Calculated properties

Task: estimate the DFT-PBEsol result for YLuAl2O6 [P4/mmm].
Answer: orientationally averaged effective hole mass (harmonic average) 0.725 mₑ

Q: What does DFT-PBEsol give for BaPb2Te3 [P-3m1]?
A: The C13 is 32.64 GPa, the C33 is 58.75 GPa, the C44 is 37.02 GPa, the Poisson's ratio (Hill) is 0.268, the longitudinal wave speed c_L in a polycrystal is 3.110 km/s and the transverse elastic wave velocity in the polycrystal is 1.750 km/s.

Q: What does DFT-r2SCAN give for tetragonal Fe₆Ga₂N [P4/mmm]?
A: The magnetic moment is 1.65 μB/atom.

Task: estimate the DFT-r2SCAN result for tetragonal Sr₂CuPd₃P₄ [P4̄m2] (-1.5% biaxial strain in the (001) plane) (remark: doubtful).
Answer: density of states within about 0.2 eV of the Fermi energy 0.320 states/eV per atom and E_strain 3.891 meV per atom

Q: What does PET-MAD-S 1.6 (machine-learned potential) give for monoclinic CoPdNi₂Si₄ [Pm] (-3% biaxial strain in the (001) plane)?
A: The E_strain is 19.78 meV per atom and the mean biaxial stress (tension positive) is -8.937 GPa.

Q: What does HSE06+BSE give for orthorhombic Pb₂Cd₂S₃Se [Pmm2]?
A: The median optical transition energy is 4.278 eV.

Q: What does SevenNet-l3i5 (machine-learned potential) give for orthorhombic HfMo₅ [Cmmm] (on the lattice of TiMo5)?
A: The compression modulus is 287 GPa.

Q: What does mBEEF give for tetragonal Ti₅In₁₁ [P4mm]?
A: The density of states within about 0.4 eV of the Fermi energy is 0.502 states/eV per atom.